Task: estimate the r2SCAN-D4/SMD//B3LYP-D4 result for the splitting of the Ge-Ge bond by HF under aqueous conditions in the Ge(OH)$_{3}$-GeH$_{3}$ cluster representing germanium (associative attack at 1 molar etchant, with 3 more water molecules included explicitly) (remark: this method missed its lab check).
Answer: Gibbs energy change ΔG for forming the prereaction complex from the separated reactants at 25 °C 15.4 kJ mol⁻¹, free-energy difference at 25 °C (first intermediate, an adduct, minus separated reactants) 37.5 kJ mol⁻¹, second-intermediate free energy referenced to the free reactants (bond broken, entering group bonded to the centre, 25 °C) 143.1 kJ mol⁻¹ and ΔG$_{PC}$ relative to isolated reactants (T = 25 °C) 19.5 kJ mol⁻¹

Q: What does DLPNO-CCSD(T)/CBS//B3LYP-D4 plus ωB97M-V/SMD solvation give for aqueous Si-O scission with the HF/H$_{3}$O⁺ pair as the etchant (Si(OH)$_{3}$-OSiH$_{3}$ cluster for SiO$_{2}$) (3 additional explicit water molecules, 1 M preassociated etchant, associative pathway) (remark: this method missed its lab check)?
A: The Gibbs energy change ΔG for forming the prereaction complex from the separated reactants at 25 °C is 27.7 kJ mol⁻¹, the activation free energy ΔG‡ from the isolated reactants to TS1 at 25 °C (H transfer with formation of the Si-F bond) is 70.0 kJ mol⁻¹, the free-energy difference at 25 °C (first intermediate, an adduct, minus separated reactants) is 48.3 kJ mol⁻¹, the ΔG of TS2 vs. separated reactants (H transfer, 25 °C) is 53.2 kJ mol⁻¹, the ΔG of the second intermediate vs. separated reactants (adduct, 25 °C) is 38.8 kJ mol⁻¹ and the Gibbs energy ΔG of the Si–O bond-breaking transition state TS3 at 25 °C referenced to infinitely separated reactants is 40.9 kJ mol⁻¹.

Task: estimate the LC-ωPBE-D3(BJ)/SMD//B3LYP-D4 result for the breaking of the Ge-H bond by aqueous OH⁻ in germanium modeled as the cluster Ge(GeH$_{3}$)(OH)$_{2}$-H (associative attack at 1 molar etchant, with 3 more water molecules included explicitly) (remark: this method missed its lab check).
Answer: Gibbs energy change ΔG for forming the prereaction complex from the separated reactants at 25 °C 20.1 kJ mol⁻¹, G$_{rel}$ of the 1st TS (forming Ge–O bond, 25 °C, zero at separated reactants) 42.2 kJ mol⁻¹, free-energy difference at 25 °C (first intermediate, an adduct, minus separated reactants) 28.5 kJ mol⁻¹, relative free energy of TS2 at 25 °C (Ge-H cleavage, separated reactants taken as zero) 105.1 kJ mol⁻¹, second-intermediate free energy referenced to the free reactants (bond broken, entering group bonded to the centre, 25 °C) 90.5 kJ mol⁻¹ and ΔG(separated reactants → TS3) at 25 °C with 2 H transfers in TS3 98.2 kJ mol⁻¹

Q: What does ωB97M-V/C-PCM//B3LYP-D4 give for Si–N bond cleavage in the silicon nitride cluster model Si(NHSiH$_{3}$)$_{2}$F-NHSiH$_{3}$ by HF with HCl in aqueous solution (3 additional explicit water molecules, 1 M preassociated etchant, associative pathway) (remark: this method missed its lab check)?
A: The Gibbs energy change ΔG for forming the prereaction complex from the separated reactants at 25 °C is 13.2 kJ mol⁻¹, the G$_{rel}$ of the 1st TS (forming Si–F bond, 25 °C, zero at separated reactants) is 28.7 kJ mol⁻¹, the free-energy difference at 25 °C (first intermediate, an adduct, minus separated reactants) is -12.3 kJ mol⁻¹, the ΔG of TS2 vs. separated reactants (H transfer, 25 °C) is -9.9 kJ mol⁻¹, the ΔG of the second intermediate vs. separated reactants (adduct, 25 °C) is -32.9 kJ mol⁻¹ and the relative Gibbs energy of the third transition state (Si-O bond formation, 25 °C, separated reactants = 0) is -18.5 kJ mol⁻¹.

Task: estimate the ωB97M-V/C-PCM//B3LYP-D4 result for the cleavage of the Si–Si bond in the Si cluster model Si(OH)F$_{2}$-SiH$_{3}$ by aqueous HF$_{2}$⁻ (associative attack at 1 molar etchant, with 3 more water molecules included explicitly) (remark: this method missed its lab check).
Answer: Gibbs energy change ΔG for forming the prereaction complex from the separated reactants at 25 °C 18.7 kJ mol⁻¹, activation free energy ΔG‡ from the isolated reactants to TS1 at 25 °C (H transfer with formation of the Si-F bond) 21.1 kJ mol⁻¹, free-energy difference at 25 °C (first intermediate, an adduct, minus separated reactants) 0.1 kJ mol⁻¹, TS2 free energy at 25 °C referenced to infinitely separated reactants (Si-F bond forming, 3 H transfers) 42.4 kJ mol⁻¹, ΔG of the second intermediate vs. separated reactants (adduct, 25 °C) -7.3 kJ mol⁻¹ and Gibbs energy of the third transition state relative to the separated reactants (Si-Si breaks, 25 °C) 52.9 kJ/mol

Task: estimate the ωB97M-V/SMD//B3LYP-D4 result for the aqueous cleavage of the Si-O bond of Si(OSiH3)2F-OSiH3 (a cluster model of SiO2) by HF (3 further explicit waters, etchant at 1 mol/L, associative path) (remark: this method missed its lab check).
Answer: Gibbs energy change ΔG for forming the prereaction complex from the separated reactants at 25 °C 30.0 kJ mol⁻¹, activation free energy ΔG‡ from the isolated reactants to TS1 at 25 °C (H transfer with formation of the Si-F bond) 35.6 kJ mol⁻¹, Gibbs energy of the addition intermediate at 25 °C measured from the isolated reactants 30.6 kJ mol⁻¹, Gibbs free energy of TS2 (Si–O bond cleavage with H transfer) relative to the separated reactants at 25 °C 42.1 kJ mol⁻¹ and ΔG$_{PC}$ relative to isolated reactants (T = 25 °C) 27.4 kJ mol⁻¹

Q: What does ωB97M-V/C-PCM//B3LYP-D4 give for the aqueous cleavage of the Ti-N bond of Ti(OH)3-NH2 (a cluster model of the oxidised surface of a nitride of Ti) by HF with H3O⁺ (3 further explicit waters, etchant at 1 mol/L, its parts already together, a path on which the metal first binds the new group) (remark: this method missed its lab check; includes the metal's uptake of water; the metal may hold too few waters)?
A: The Gibbs energy change ΔG for forming the prereaction complex from the separated reactants at 25 °C is -71.8 kJ mol⁻¹, the free energy of TS1 with respect to the isolated reactants at 25 °C (Ti–F formation with 2 H transfers) is -53.5 kJ mol⁻¹, the relative free energy of the pre-cleavage intermediate carrying a new non-aqua ligand on the metal (25 °C, sum of isolated reactants set to zero) is -114.0 kJ mol⁻¹, the Gibbs free energy of TS2 (Ti–N bond cleavage with H transfer) relative to the separated reactants at 25 °C is -68.8 kJ mol⁻¹ and the ΔG$_{PC}$ relative to isolated reactants (T = 25 °C) is -99.7 kJ mol⁻¹.

Task: estimate the PBE0-D3(BJ)/SMD//B3LYP-D4 result for the breaking of the In-O bond in a cluster model of In$_{2}$O$_{3}$, InF$_{2}$(H$_{2}$O)-OIn(OH)$_{2}$(H$_{2}$O), on reaction with HF$_{2}$⁻ in the aqueous phase (with 3 extra explicit water molecules and 1 M etchant, route where the new group first attaches to the metal) (remark: this method missed its lab check; includes the metal's uptake of water; the metal may hold too few waters; forms with a further bridge, which can be much lower, were left out).
Answer: Gibbs energy change ΔG for forming the prereaction complex from the separated reactants at 25 °C -49.3 kJ mol⁻¹, G$_{rel}$ of the 1st TS (forming In–F bond, 25 °C, zero at separated reactants) -32.7 kJ mol⁻¹, free energy of intermediate 1 (bond not yet cleaved, new ligand other than water bound to the metal) at 25 °C with respect to the separated reactants -77.2 kJ mol⁻¹, ΔG of TS2 vs. separated reactants (In–F formation, 25 °C) -40.7 kJ mol⁻¹, Gibbs energy of the 2nd intermediate with respect to the infinitely separated reactants at 25 °C (bond retained, new group other than water coordinated to the metal) -81.1 kJ mol⁻¹ and Gibbs energy ΔG of the In–O bond-breaking transition state TS3 at 25 °C referenced to infinitely separated reactants -36.2 kJ mol⁻¹

Task: estimate the LC-ωPBE-D3(BJ)/SMD//B3LYP-D4 result for the aqueous cleavage of the B-O bond of B(OH)2-OSi(OH)3 (a cluster model of borosilicate glass) by water (helped by ethylenediamine) (associative attack at 1 molar etchant, with 3 more water molecules included explicitly) (remark: this method missed its lab check).
Answer: Gibbs energy change ΔG for forming the prereaction complex from the separated reactants at 25 °C -4.5 kJ mol⁻¹, G$_{rel}$ of the 1st TS (forming B–O bond, 25 °C, zero at separated reactants) 34.0 kJ mol⁻¹, free-energy difference at 25 °C (first intermediate, an adduct, minus separated reactants) 26.9 kJ mol⁻¹, ΔG of the second intermediate vs. separated reactants (adduct, 25 °C) -19.5 kJ mol⁻¹, Gibbs energy ΔG of the B–O bond-breaking transition state TS3 at 25 °C referenced to infinitely separated reactants 29.2 kJ mol⁻¹ and ΔG$_{PC}$ relative to isolated reactants (T = 25 °C) -7.9 kJ mol⁻¹

Q: What does LC-ωPBE-D3(BJ)/SMD//B3LYP-D4 give for the aqueous oxidation of the Si-Si bond of SiH3-SiH3 (a cluster model of silicon) by H2O2 with H3O⁺ (extra explicit H2O: 3, etchant: 1 M and preassociated, oxidation: single-step) (remark: this method missed its lab check)?
A: The Gibbs energy change ΔG for forming the prereaction complex from the separated reactants at 25 °C is 22.3 kJ mol⁻¹, the Gibbs energy of the transition state relative to the separated reactants (2 Si-O bonds form, Si-Si breaks, O-O breaks and 3 H transfers, 25 °C) is 154.4 kJ/mol and the ΔG$_{PC}$ relative to isolated reactants (T = 25 °C) is -480.6 kJ mol⁻¹.

Q: What does LC-ωPBE-D3(BJ)/SMD//B3LYP-D4 give for the reaction of HBr with Ga(OH)$_{2}$(H$_{2}$O)–NHGa(OH)$_{2}$(H$_{2}$O) (model compound for GaN) that cleaves the Ga–N linkage in aqueous solution (via initial addition of the incoming ligand to the metal, 1 M etchant as a preformed complex, 3 added explicit waters) (remark: this method missed its lab check; includes the metal's uptake of water; the metal may hold too few waters; forms with a further bridge, which can be much lower, were left out)?
A: The Gibbs energy change ΔG for forming the prereaction complex from the separated reactants at 25 °C is -29.0 kJ mol⁻¹, the G$_{rel}$ of the 1st TS (forming Ga–Br bond, 25 °C, zero at separated reactants) is -14.4 kJ mol⁻¹, the relative free energy of the pre-cleavage intermediate carrying a new non-aqua ligand on the metal (25 °C, sum of isolated reactants set to zero) is -48.6 kJ mol⁻¹, the relative free energy of TS2 at 25 °C (Ga-N cleavage, separated reactants taken as zero) is 16.7 kJ mol⁻¹ and the ΔG$_{PC}$ relative to isolated reactants (T = 25 °C) is -61.5 kJ mol⁻¹.

Q: What does DLPNO-CCSD(T)/CBS//B3LYP-D4 plus ωB97M-V/SMD solvation give for the cleavage of the Si–Si bond in the Si cluster model Si(OH)$_{3}$-SiH$_{3}$ by aqueous OH⁻ (associative attack at 1 molar etchant, with 4 more water molecules included explicitly) (remark: this method missed its lab check)?
A: The Gibbs energy change ΔG for forming the prereaction complex from the separated reactants at 25 °C is -22.7 kJ mol⁻¹, the G$_{rel}$ of the 1st TS (forming Si–O bond, 25 °C, zero at separated reactants) is 36.4 kJ mol⁻¹, the Gibbs energy of the addition intermediate at 25 °C measured from the isolated reactants is 12.1 kJ mol⁻¹, the free energy of the second transition state (Si–Si bond breaking with hydrogen transfer) with respect to the isolated reactants at 25 °C is 22.9 kJ mol⁻¹ and the ΔG$_{PC}$ relative to isolated reactants (T = 25 °C) is -121.1 kJ mol⁻¹.

Q: What does LC-ωPBE-D3(BJ)/SMD//B3LYP-D4 give for the aqueous cleavage of the Si-N bond of Si(OSi(OH)3)(OH)2-NHSiH3 (a cluster model of nitride with silica on it) by HF2⁻ (associative attack at 1 molar etchant, with 3 more water molecules included explicitly) (remark: this method missed its lab check)?
A: The Gibbs energy change ΔG for forming the prereaction complex from the separated reactants at 25 °C is 12.7 kJ mol⁻¹, the G$_{rel}$ of the 1st TS (forming Si–F bond, 25 °C, zero at separated reactants) is 45.6 kJ mol⁻¹, the free-energy difference at 25 °C (first intermediate, an adduct, minus separated reactants) is 23.0 kJ mol⁻¹, the relative Gibbs energy of TS2 (2 H transfers, 25 °C, separated reactants = 0) is 43.3 kJ mol⁻¹, the ΔG of the second intermediate vs. separated reactants (adduct, 25 °C) is -10.5 kJ mol⁻¹ and the Gibbs energy ΔG of the Si–N bond-breaking transition state TS3 at 25 °C referenced to infinitely separated reactants is 4.7 kJ mol⁻¹.

Task: estimate the r2SCAN-D4/SMD//B3LYP-D4 result for the reaction of H$_{2}$SO$_{4}$ with In(OH)$_{2}$(H$_{2}$O)–OIn(OH)$_{2}$(H$_{2}$O) (model compound for In$_{2}$O$_{3}$) that cleaves the In–O linkage in aqueous solution (via initial addition of the incoming ligand to the metal, 1 M etchant as a preformed complex, 3 added explicit waters) (remark: this method missed its lab check; includes the metal's uptake of water; the metal may hold too few waters; forms with a further bridge, which can be much lower, were left out).
Answer: Gibbs energy change ΔG for forming the prereaction complex from the separated reactants at 25 °C -127.5 kJ mol⁻¹, G$_{rel}$ of the 1st TS (forming In–O bond, 25 °C, zero at separated reactants) -115.8 kJ mol⁻¹, free energy of intermediate 1 (bond not yet cleaved, new ligand other than water bound to the metal) at 25 °C with respect to the separated reactants -159.1 kJ mol⁻¹, relative Gibbs energy of TS2 (2 H transfers, 25 °C, separated reactants = 0) -127.2 kJ mol⁻¹, Gibbs energy of the 2nd intermediate with respect to the infinitely separated reactants at 25 °C (bond retained, new group other than water coordinated to the metal) -124.4 kJ mol⁻¹ and Gibbs energy ΔG of the In–O bond-breaking transition state TS3 at 25 °C referenced to infinitely separated reactants -104.6 kJ mol⁻¹

Task: estimate the ωB97M-V/C-PCM//B3LYP-D4 result for Si-Si bond scission (Si cluster model: Si(OH)$_{3}$-SiH$_{3}$, etchant: aqueous HO$_{2}$⁻, O-O bond unbroken) (associative attack at 1 molar etchant, with 3 more water molecules included explicitly) (remark: this method missed its lab check).
Answer: Gibbs energy change ΔG for forming the prereaction complex from the separated reactants at 25 °C -21.9 kJ mol⁻¹, G$_{rel}$ of the 1st TS (forming Si–O bond, 25 °C, zero at separated reactants) 9.3 kJ mol⁻¹, free-energy difference at 25 °C (first intermediate, an adduct, minus separated reactants) -9.3 kJ mol⁻¹, Gibbs free energy of TS2 (Si–Si bond cleavage) relative to the separated reactants at 25 °C 14.0 kJ mol⁻¹, second-intermediate free energy referenced to the free reactants (bond broken, entering group bonded to the centre, 25 °C) -17.0 kJ mol⁻¹ and Gibbs energy ΔG of transition state 3 (hydrogen transfer step) with respect to infinitely separated reactants at 25 °C -10.7 kJ mol⁻¹

Q: What does PBE0-D3(BJ)/SMD//B3LYP-D4 give for the Si–C cleavage reaction SiF$_{3}$–CH$_{3}$ + H2O in aqueous solution (ethylenediamine-assisted, cluster model of low-k OSG) (associative attack at 1 molar etchant, with 3 more water molecules included explicitly) (remark: this method missed its lab check)?
A: The Gibbs energy change ΔG for forming the prereaction complex from the separated reactants at 25 °C is 31.1 kJ mol⁻¹, the free-energy difference at 25 °C (first intermediate, an adduct, minus separated reactants) is -21.2 kJ mol⁻¹, the Gibbs free energy of TS2 (Si–O bond formation with H transfer) relative to the separated reactants at 25 °C is 27.2 kJ mol⁻¹, the ΔG of the second intermediate vs. separated reactants (adduct, 25 °C) is 26.7 kJ mol⁻¹, the Gibbs energy of the third transition state relative to the separated reactants (Si-C breaks and H transfer, 25 °C) is 116.4 kJ/mol and the ΔG$_{PC}$ relative to isolated reactants (T = 25 °C) is -111.4 kJ mol⁻¹.

Task: estimate the r2SCAN-D4/SMD//B3LYP-D4 result for aqueous Si-N scission with the HF/H$_{3}$O⁺ pair as the etchant (Si(CH$_{3}$)(NH$_{2}$)$_{2}$-NHSiH$_{3}$ cluster for SiCN) (3 additional explicit water molecules, 1 M preassociated etchant, associative pathway) (remark: this method missed its lab check).
Answer: Gibbs energy change ΔG for forming the prereaction complex from the separated reactants at 25 °C -38.3 kJ mol⁻¹, G$_{rel}$ of the 1st TS (forming Si–F bond, 25 °C, zero at separated reactants) -27.1 kJ mol⁻¹, free-energy difference at 25 °C (first intermediate, an adduct, minus separated reactants) -98.8 kJ mol⁻¹, ΔG of the second intermediate vs. separated reactants (adduct, 25 °C) -58.0 kJ mol⁻¹, G$_{rel}$ of the 3rd intermediate (adduct, T = 25 °C, zero at isolated reactants) -82.0 kJ mol⁻¹ and ΔG$_{PC}$ relative to isolated reactants (T = 25 °C) -142.5 kJ mol⁻¹

Task: estimate the LC-ωPBE-D3(BJ)/SMD//B3LYP-D4 result for the breaking of the germanium–oxygen bond of Ge(OH)$_{2}$F-OSiH$_{3}$, a cluster mimicking the oxide formed from SiGe, by the F⁻ ion in water (associative attack at 1 molar etchant, with 3 more water molecules included explicitly) (remark: this method missed its lab check).
Answer: Gibbs energy change ΔG for forming the prereaction complex from the separated reactants at 25 °C 20.0 kJ mol⁻¹, G$_{rel}$ of the 1st TS (forming Ge–F bond, 25 °C, zero at separated reactants) 30.1 kJ mol⁻¹, free-energy difference at 25 °C (first intermediate, an adduct, minus separated reactants) -12.0 kJ mol⁻¹, ΔG of TS2 vs. separated reactants (Ge–O formation, 25 °C) 16.3 kJ mol⁻¹, ΔG of the second intermediate vs. separated reactants (adduct, 25 °C) 9.8 kJ mol⁻¹ and ΔG(separated reactants → TS3) at 25 °C with 2 H transfers in TS3 43.0 kJ mol⁻¹

Task: estimate the r2SCAN-D4/SMD//B3LYP-D4 result for the reaction of H$_{3}$PO$_{4}$ with In(OH)$_{2}$(H$_{2}$O)–OIn(OH)$_{2}$(H$_{2}$O) (model compound for In$_{2}$O$_{3}$) that cleaves the In–O linkage in aqueous solution (with 3 extra explicit water molecules and 1 M etchant, route where the new group first attaches to the metal) (remark: this method missed its lab check; includes the metal's uptake of water; the metal may hold too few waters; forms with a further bridge, which can be much lower, were left out).
Answer: Gibbs energy change ΔG for forming the prereaction complex from the separated reactants at 25 °C -93.2 kJ mol⁻¹, G$_{rel}$ of the 1st TS (forming In–O bond, 25 °C, zero at separated reactants) -71.7 kJ mol⁻¹, free energy of intermediate 1 (bond not yet cleaved, new ligand other than water bound to the metal) at 25 °C with respect to the separated reactants -87.1 kJ mol⁻¹, Gibbs energy of the 2nd intermediate with respect to the infinitely separated reactants at 25 °C (bond retained, new group other than water coordinated to the metal) -106.7 kJ mol⁻¹, relative Gibbs energy of the third transition state (In-O bond formation, 25 °C, separated reactants = 0) -93.0 kJ mol⁻¹ and ΔG of INT3 vs. separated reactants (bond intact, new ligand other than H2O on the metal, 25 °C) -115.8 kJ mol⁻¹

Q: What does LC-ωPBE-D3(BJ)/SMD//B3LYP-D4 give for the aqueous cleavage of the In-N bond of [In(OH)3-NH2]⁻ (a cluster model of InN in an alkali) by F⁻ (3 further explicit waters, etchant at 1 mol/L, a path on which the metal first binds the new group) (remark: this method missed its lab check; continuum solvation is poor at so high a charge; includes the metal's uptake of water; the metal may hold too few waters)?
A: The Gibbs energy change ΔG for forming the prereaction complex from the separated reactants at 25 °C is -14.2 kJ mol⁻¹, the G$_{rel}$ of the 1st TS (forming In–F bond, 25 °C, zero at separated reactants) is 5.1 kJ mol⁻¹, the relative free energy of the pre-cleavage intermediate carrying a new non-aqua ligand on the metal (25 °C, sum of isolated reactants set to zero) is -13.1 kJ mol⁻¹, the relative free energy of TS2 at 25 °C (In-N cleavage, separated reactants taken as zero) is 14.2 kJ mol⁻¹ and the ΔG$_{PC}$ relative to isolated reactants (T = 25 °C) is -2.8 kJ mol⁻¹.

Task: estimate the LC-ωPBE-D3(BJ)/SMD//B3LYP-D4 result for the aqueous-phase reaction in which H$_{2}$O$_{2}$ oxidizes the Ge-H bond of a Ge(SiH$_{3}$)(OH)$_{2}$-H cluster used to model SiGe (one-step oxidation, [etchant] = 1 M, 3 extra explicit H2O) (remark: this method missed its lab check).
Answer: Gibbs energy change ΔG for forming the prereaction complex from the separated reactants at 25 °C 22.1 kJ mol⁻¹, activation free energy ΔG‡ with respect to the isolated reactants for Ge–H/O–O cleavage and Ge–O/H–O formation with 4 H transferred at 25 °C 188.4 kJ mol⁻¹ and ΔG$_{PC}$ relative to isolated reactants (T = 25 °C) -362.6 kJ mol⁻¹

Q: What does ωB97M-V/SMD//B3LYP-D4 give for hydrolysis of the Si–O bond in the SiO$_{2}$ cluster model Si(OSiH$_{3}$)$_{2}$Cl-OSiH$_{3}$ by H2O in aqueous solution (in neat water with 3 additional explicit waters, associative route) (remark: this method missed its lab check)?
A: The Gibbs energy change ΔG for forming the prereaction complex from the separated reactants at 25 °C is 27.7 kJ mol⁻¹, the G$_{rel}$ of the 1st TS (forming Si–O bond, 25 °C, zero at separated reactants) is 47.2 kJ mol⁻¹, the free-energy difference at 25 °C (first intermediate, an adduct, minus separated reactants) is 38.9 kJ mol⁻¹, the ΔG of TS2 vs. separated reactants (H transfer, 25 °C) is 67.0 kJ mol⁻¹, the ΔG of the second intermediate vs. separated reactants (adduct, 25 °C) is 57.6 kJ mol⁻¹ and the G$_{rel}$ of the 3rd intermediate (adduct, T = 25 °C, zero at isolated reactants) is 52.3 kJ mol⁻¹.

Q: What does LC-ωPBE-D3(BJ)/SMD//B3LYP-D4 give for H$_{3}$PO$_{4}$-assisted hydrolysis of the B–O bond in the B$_{2}$O$_{3}$ cluster model B(OH)$_{2}$-OB(OH)$_{2}$ in aqueous solution (associative attack at 1 molar etchant, with 3 more water molecules included explicitly) (remark: this method missed its lab check)?
A: The Gibbs energy change ΔG for forming the prereaction complex from the separated reactants at 25 °C is 19.3 kJ mol⁻¹, the G$_{rel}$ of the 1st TS (forming B–O bond, 25 °C, zero at separated reactants) is 45.6 kJ mol⁻¹, the Gibbs energy of the addition intermediate at 25 °C measured from the isolated reactants is 31.5 kJ mol⁻¹, the G$_{rel}$ of the second TS (B–O bond rupture with 2 H transfers, 25 °C, isolated reactants = 0) is 36.9 kJ mol⁻¹ and the ΔG$_{PC}$ relative to isolated reactants (T = 25 °C) is 11.1 kJ mol⁻¹.

Q: What does PBE0-D3(BJ)/SMD//B3LYP-D4 give for Si-N bond scission by aqueous H$_{3}$PO$_{4}$ in Si(OH)$_{3}$-NH$_{2}$ (a model cluster for Si3N4) (associative attack at 1 molar etchant, with 3 more water molecules included explicitly) (remark: this method missed its lab check)?
A: The Gibbs energy change ΔG for forming the prereaction complex from the separated reactants at 25 °C is -14.6 kJ mol⁻¹, the G$_{rel}$ of the 1st TS (forming Si–O bond, 25 °C, zero at separated reactants) is -2.5 kJ mol⁻¹, the Gibbs energy of the addition intermediate at 25 °C measured from the isolated reactants is -35.0 kJ mol⁻¹, the relative free energy of TS2 at 25 °C (Si-N cleavage, separated reactants taken as zero) is -7.8 kJ mol⁻¹ and the ΔG$_{PC}$ relative to isolated reactants (T = 25 °C) is -75.8 kJ mol⁻¹.